tetragonal Co4Ca2Ge3P (space group P4mm, No. 99)
functional: MACE-MPA-0 (machine-learned potential)
isotropic shear modulus μ (Hill approximation): 58.24 GPa
E_Hill: 147.2 GPa
elastic stiffness c11: 175.3 GPa
elastic stiffness c12: 56.06 GPa
elastic stiffness c13: 78.27 GPa
elastic stiffness c33: 157.0 GPa

MoVPt2Se8 (space group P2)
functional: hybrid DFT (HSE06)
remark: doubtful
net spin moment: 0.08 Bohr magnetons per atom

trigonal MgKSbCl6(11-20) surface (space group P312, No. 149), film thickness 10.0 Å
functional: SCAN+rVV10
remark: doubtful: it includes the strain energy of another functional's geometry
E_surf: 0.25 J/m^2

monoclinic ZrTeSe (space group Cm, No. 8)
functional: optB88-vdW
remark: doubtful: it includes the strain energy of another functional's geometry
mixing enthalpy with respect to C2/m ZrTe2 and C2/m ZrSe2: 26.56 meV/atom

Ge3C, (11-20) slab, approx. thickness: 7 Å, orientation: {110} (parent cubic basis), substitution: Sn for outermost Ge
functional: optPBE-vdW
calculated Eg: 0.00 eV

tetragonal Rh2ZrHf3(110) surface (space group P4/mmm, No. 123), film thickness 4.6 Å
functional: DFT (r2SCAN)
mean distance to the closest neighbouring atom: 2.657 Å
extent of the slab's atomic coordinates along the surface normal: 2.326 Å
minimum atomic pair distance r_min: 2.581 Å

monoclinic Y4N2STe2 (space group C2/m, No. 12)
functional: PET-OMat-S+D3(BJ) (machine-learned potential)
formation energy per atom: -1.82 eV/atom

orthorhombic Au2AgPt3Mg6Ba3 (space group Fmm2, No. 42)
functional: hybrid DFT (HSE06)
formation energy per atom: -0.65 eV/atom

GaAl6As6Sb (space group R3m), neutral Ga-on-As antisite (site 6 of 6), 42-atom cell
functional: hybrid DFT (HSE06)
remark: doubtful: the moment doesn't fit the electron count, so bands are partly filled on this k-mesh
calculated widest band gap in the vicinity of the Fermi level: 0.312 eV
calculated energy of the lowest unoccupied state relative to the highest occupied state: 0.000 eV
net μ_spin per cell: 1 Bohr magnetons
maximum spin magnetic moment on a single atom: 0.105 Bohr magnetons

epsilon-SnCu3(001) surface (space group Pmmn, No. 59), film thickness 14.3 Å
functional: vdW-DF2
vacuum work function: 4.72 eV

orthorhombic AgFrS(100) surface (space group Cmcm, No. 63), film thickness 10.7 Å
functional: DFT (r2SCAN)
VBM depth below vacuum: 4.25 eV

trigonal ZnBeMgTe3(11-20) surface (space group P3m1, No. 156), film thickness 10.6 Å
functional: MS0
remark: doubtful: it includes the strain energy of another functional's geometry
E_surf: 0.28 J/m^2

Sr4Pt2Au (space group R-3m), (0001) surface, 8.5 Å film
functional: DFT (r2SCAN)
mean distance to the closest neighbouring atom: 3.181 Å
extent of the slab's atomic coordinates along the surface normal: 6.586 Å
minimum atomic pair distance r_min: 3.137 Å

orthorhombic AgPtMo5Nb (space group Pmm2, No. 25), neutral molybdenum-on-niobium antisite, 32-atom simulation cell, with respect to the elemental phases
functional: PET-MAD-S 1.6 (machine-learned potential)
defect formation energy: 0.46 eV

trigonal Al8CuAgW2 (space group P312, No. 149), tantalum incorporated on the tungsten sublattice (next to 9 Al and 3 Cu), 1 out of 6
functional: r²SCAN-L
electronic density of states near the Fermi level (within about 0.4 eV): 0.516 states/eV per atom

PdAu3In3Sn3 (space group P3m1), (11-20) surface, 6.7 Å film
functional: hybrid DFT (HSE06)
remark: doubtful: it includes the strain energy of another functional's geometry
E_surf: 0.72 J/m^2